{"compound": "CMgY2", "space_group": "P6_3/mmc, #194", "method": "r²SCAN", "ε″ (interband, 3 eV)": 7.2, "ε″ (interband, 5 eV)": 5.3}
{"compound": "Br2FTl", "space_group": "C2/m, #12", "method": "r2SCAN+rVV10 shifted to the HSE06 gap", "refractive index for 589 nm light polarised parallel to the b-axis": 2.01, "refractive index at 589 nm for light polarized at 52° to a": 2.13, "n(589 nm) at 34° from c": 2.25}
{"compound": "Au3HfSc2", "space_group": "Cmmm, #65", "method": "r²SCAN", "ε″ (interband, 3 eV)": 6.8, "ε″ (interband, 5 eV)": 7.2}
{"compound": "Pt9Y2Zn", "space_group": "P4/mmm, #123", "method": "r²SCAN", "DOS at EF [per eV per atom]": 0.72}
{"compound": "Co4NiPt3", "space_group": "Immm, #71", "method": "r²SCAN", "mean Bader atomic volume of cobalt [Å3]": 10.2, "mean Bader atomic volume of nickel [Å3]": 10.2, "mean Bader atomic volume of platinum [Å3]": 16.8}
{"compound": "Cu3Ga2La", "space_group": "Cmmm, #65", "method": "r²SCAN", "ε″ (interband, 0.5 eV)": 46, "ε″ (interband, 0.75 eV)": 38, "ε″ (interband, 1 eV)": 24, "ε″ (interband, 1.25 eV)": 22, "ε″ (interband, 1.5 eV)": 22, "ε″ (interband, 2 eV)": 19}
{"compound": "type-IV clathrate silicon", "space_group": "P6/mmm, #191", "experiment": "Si (phase not stated): hole mass = 0.16 m_e (lowest hole mass)", "method": "r²SCAN", "electron DOS mass mde [m0]": 0.51, "effective density of states in the conduction band at 300 K [per cm³]": 9.1e+18, "energy separation to the next conduction band [eV]": 0.28, "hole mass [m0]": 0.44, "DOS effective mass m*_DOS (holes) [m0]": 0.70, "effective density of states for holes at T = 300 K [per cm³]": 1.5e+19}
{"compound": "AlNZr2 MAX phase", "method": "r²SCAN", "average Zr Bader charge [e]": 1.46, "average Al Bader charge [e]": -0.97, "average N Bader charge [e]": -1.95}
{"compound": "Au2Pt4Si7", "space_group": "C2/m, #12", "method": "r²SCAN", "worst-axis ρ0λ [×10⁻¹⁶ Ω m²]": 126}
{"compound": "As2GeRb2", "space_group": "Ibam, #72", "method": "r2SCAN+rVV10", "Ge–As nearest-neighbor distance [Å]": 2.46, "Rb–Ge nearest-neighbor distance [Å]": 3.54}
{"compound": "H6IrY", "space_group": "R-3m, #166", "method": "HSE", "computed direct band gap [eV]": 3.79, "computed electronic band gap Eg with SOC included [eV]": 2.59, "computed lowest direct energy gap with spin–orbit effects [eV]": 3.42}
{"compound": "SrCaAu2As2", "space_group": "P-3m1", "method": "HSE", "computed electronic band gap [eV]": 0.00}
{"compound": "Ba2Ga3Al", "space_group": "Fmmm", "method": "r²SCAN", "reflectance at 450 nm [%]": 45, "reflectance at 550 nm [%]": 31, "reflectance at 633 nm [%]": 27, "reflectance at 650 nm [%]": 34}
{"compound": "K5Te3", "space_group": "I4/m, #87", "method": "r2SCAN+rVV10", "ΔHf [eV per atom]": -1.18}
{"compound": "Ba2InMg4Sn3", "space_group": "P-4m2, #115", "method": "r²SCAN", "Fermi-level DOS including spin-orbit effects [per eV per atom]": 0.29}
{"compound": "In3Mg4Pt2", "space_group": "C2/m, #12", "method": "r²SCAN", "elastic stiffness constant C44 [GPa]": 54.5, "elastic stiffness constant C55 [GPa]": 20.4, "elastic stiffness constant C66 [GPa]": 39.1, "elastic stiffness constant C15 [GPa]": -8.4, "elastic stiffness constant C25 [GPa]": 1.0, "elastic stiffness constant C35 [GPa]": -14.0}
{"compound": "Y2RhPtSi4", "space_group": "Amm2", "method": "r²SCAN", "4d-projected local density of states at the Fermi level per eV per yttrium atom": 0.45, "4d-projected local density of states at the Fermi level per eV per rhodium atom": 0.28, "5d-projected local density of states at the Fermi level per eV per platinum atom": 0.16, "3p-projected local density of states at the Fermi level per eV per silicon atom": 0.21}
{"compound": "NaFeAmWO6", "space_group": "P21", "method": "r2SCAN+U", "W–O nearest-neighbor distance [Å]": 1.82, "Fe–O nearest-neighbor distance [Å]": 2.05, "Am–O nearest-neighbor distance [Å]": 2.34, "Na–O nearest-neighbor distance [Å]": 2.34}
{"compound": "calcium tantalum oxynitride (CaTaO2N)", "space_group": "Pmc2_1, #26", "method": "r²SCAN", "B0 [GPa]": 169}
{"compound": "C4H12N6", "space_group": "P2_1/c, #14", "method": "r2SCAN+rVV10", "electron effective mass [m0]": 1.70}
{"compound": "Si2SnSr2", "space_group": "Cmmm, #65", "method": "r²SCAN", "elastic stiffness constant C44 [GPa]": 26.6, "elastic stiffness constant C55 [GPa]": 41.6, "elastic stiffness constant C66 [GPa]": 23.3}
{"compound": "Sm3Rh4Sn13", "space_group": "Pm-3n", "method": "r²SCAN", "ε″ (interband, 3 eV)": 18, "ε″ (interband, 5 eV)": 8.8}
{"compound": "Ag2Ge2Sr", "space_group": "I4/mmm, #139", "method": "r²SCAN", "minimum Ge–Ge interatomic distance [Å]": 2.45, "Ag–Ge nearest-neighbor distance [Å]": 2.67, "Sr–Ge nearest-neighbor distance [Å]": 3.39}
{"compound": "MnN2S2", "space_group": "P-1, #2", "method": "r2SCAN+rVV10", "B/G": 1.64, "longitudinal sound velocity vL [km/s]": 3.73, "S-wave velocity VS [km/s]": 2.16, "average sound velocity [km/s]": 2.40, "TD [K]": 270, "κph,min [W m⁻¹ K⁻¹]": 0.64}
{"compound": "KLiPa2S6", "space_group": "R3, #146", "method": "r2SCAN+rVV10 shifted to the HSE06 gap", "computed offset of the absorption onset above the band gap [eV]": 0.00, "direct absorption onset at α = 10 μm⁻¹ [eV]": 2.56, "direct absorption coefficient at 589 nm [per μm]": 0.00, "maximum theoretical PV efficiency for a 0.5-micrometer-thick absorber (direct absorption only) [%]": 11.8}
{"compound": "Cs3Mn4P12O36", "space_group": "Cm", "method": "r2SCAN+U", "net magnetization [T]": 0.13}
{"compound": "Na4Cu(P3O9)2·4H2O", "space_group": "P-1, #2", "method": "r²SCAN", "elastic stiffness constant C45 [GPa]": -3.5, "elastic stiffness constant C46 [GPa]": -0.3, "elastic stiffness constant C56 [GPa]": -2.6}
{"compound": "Ir5Mn3", "space_group": "Cmmm, #65", "method": "r²SCAN", "Fermi-level DOS including spin-orbit effects [per eV per atom]": 0.77, "cohesive energy with SOC [eV per atom]": 5.54}
{"compound": "AlAsC2V4", "space_group": "P-6m2, #187", "method": "r²SCAN", "mean Bader atomic volume of vanadium [Å3]": 9.5, "mean Bader atomic volume of aluminum [Å3]": 17.5, "mean Bader atomic volume of carbon [Å3]": 10.9, "mean Bader atomic volume of arsenic [Å3]": 17.5}
{"compound": "Fe2ZrGa", "space_group": "Pmma", "method": "r²SCAN", "elastic stiffness constant C11 [GPa]": 206, "elastic stiffness constant C12 [GPa]": 96.1, "elastic stiffness constant C13 [GPa]": 63.9, "elastic stiffness constant C22 [GPa]": 236, "elastic stiffness constant C23 [GPa]": 95.9, "elastic stiffness constant C33 [GPa]": 208}
{"compound": "Ga4InSr2Zn3", "space_group": "P-4m2, #115", "method": "r²SCAN", "B0 [GPa]": 58}
{"compound": "CCoMgSc2", "space_group": "P4/mmm, #123", "method": "r²SCAN", "remark": "metallic, and in good metals electrons carry most of the heat", "B/G": 1.45, "longitudinal sound velocity vL [km/s]": 7.23, "S-wave velocity VS [km/s]": 4.33, "average sound velocity [km/s]": 4.80, "TD [K]": 567, "κph,min [W m⁻¹ K⁻¹]": 1.4}